We ran DFT (r2SCAN) on a Ga atom (bonded to 4 O; 3.20 Å from the defect) at an O vacancy holding one H (charge +1; as H on metal; the missing O was bonded to 2 In, 1 Ga and 1 Zn; nearest metals In at 2.1 Å, Zn at 2.2 Å, Ga at 2.2 Å, In at 2.8 Å and Ga at 3.3 Å) in a-InGaZnO₄ (cooling rate 3 K/ps) (remark: not checked against measurements; a learned potential made the glass; includes a lasting rearrangement of the glass; without the cell's charged background, about 0.2 eV higher per unit of positive charge; with the core hole its sign may differ) and found that its initial-state gallium 1s core-electron binding energy minus its mean value in the film without defects is 0.23 eV and its initial-state ΔBE(Ga 1s) vs. the same atom without the defect is 0.24 eV.